Simulation summary

crystal & case & method & remark & Pt 4f7/2 core-level binding energy relative to E_F (calibrated against one experimental peak) [eV] & Pt 4f7/2 chemical shift referenced to the substrate's own Pt 4f7/2 line [eV] & initial-state component of the Pt 4f7/2 binding energy shift with respect to the substrate line [eV] & final-state term of ΔE_B(Pt 4f7/2) relative to the substrate peak [eV] \\
\hline
bare (111)-oriented platinum surface & surface Pt atom (bonded to 9 Pt, and to Cl of the adsorbate; level with the adsorbate-free surface's top heavy atom; one of 6 alike) beside the adsorbed product of the step WCl4* → WCl3* + Cl* (earlier: WCl5 dissociates at its bond to Cl), adsorbed at an areal density of 0.94/nm² & r2SCAN ΔSCF on r2SCAN+rVV10 geometries & its lab check passed, but had no case like this; the program warned about the relaxation's electronic state; the product may have lower forms & 70.94 & -0.12 & -0.21 & 0.09 \\